DFT results

ωB97M-V/SMD//B3LYP-D4 gives the aqueous cleavage of the Ge-Ge bond of Ge(OH)-Ge at a corner of a ten-atom cage cut from germanium and capped with H, as on a (111) face (a cluster model of germanium) by water (3 further explicit waters, in pure water, associative path) (remark: this method missed its lab check) an electronic energy of the reactant complex relative to the separated reactants of -39.5 kJ/mol, an electronic energy of the first transition state relative to the separated reactants (Ge-O forms and 2 H transfers) of 93.2 kJ/mol, an electronic energy of the first intermediate relative to the separated reactants (adduct) of 89.6 kJ/mol, an electronic energy of the second intermediate relative to the separated reactants (with the bond broken and a new group on the center) of 92.8 kJ/mol, an electronic energy of the third transition state relative to the separated reactants (H transfer) of 95.5 kJ/mol and an electronic energy of the third intermediate relative to the separated reactants (with the bond broken and a new group on the center) of 92.0 kJ/mol.
ωB97M-V/SMD//B3LYP-D4 gives water-induced Si–Si bond scission in the Si(SiH3)F2-SiH3 cluster model of silicon in aqueous solution (associative mechanism, in pure water, 4 extra water molecules treated explicitly) (remark: this method missed its lab check) an electronic energy of the reactant complex relative to the separated reactants of -33.1 kJ/mol, an electronic energy of the first transition state relative to the separated reactants (Si-O forms and H transfer) of -9.4 kJ/mol, an electronic energy of the intermediate relative to the separated reactants (adduct) of -38.6 kJ/mol, an electronic energy of the second transition state relative to the separated reactants (Si-Si breaks and H transfer) of 18.2 kJ/mol and an electronic energy of the product complex relative to the separated reactants of -145.7 kJ/mol.
ωB97M-V/SMD//B3LYP-D4 predicts that the reaction in which Cl2 in water oxidizes the silicon–germanium bond of the SiGe model cluster SiH2(GeH3)-GeH3 (single-step oxidation in 1 M etchant, 3 extra water molecules treated explicitly) (remark: this method missed its lab check) has an electronic energy of the reactant complex relative to the separated reactants of -24.2 kJ/mol, an electronic energy of the transition state relative to the separated reactants (Si-Cl forms, Ge-Cl forms, Si-Ge breaks and Cl-Cl breaks) of 50.0 kJ/mol and an electronic energy of the product complex relative to the separated reactants of -384.5 kJ/mol.
ωB97M-V/SMD//B3LYP-D4 predicts that the aqueous cleavage of the Si-O bond of SiF3-OSi(OH)3 (a cluster model of SiO2) by OH⁻ (4 further explicit waters, etchant at 1 mol/L, associative path) (remark: this method missed its lab check) has an electronic energy of the reactant complex relative to the separated reactants of -103.4 kJ/mol, an electronic energy of the first intermediate relative to the separated reactants (adduct) of -114.6 kJ/mol, an electronic energy of the second transition state relative to the separated reactants (2 H transfers) of -101.0 kJ/mol, an electronic energy of the second intermediate relative to the separated reactants (adduct) of -177.1 kJ/mol, an electronic energy of the third transition state relative to the separated reactants (Si-O forms) of -139.6 kJ/mol and an electronic energy of the third intermediate relative to the separated reactants (adduct) of -157.6 kJ/mol.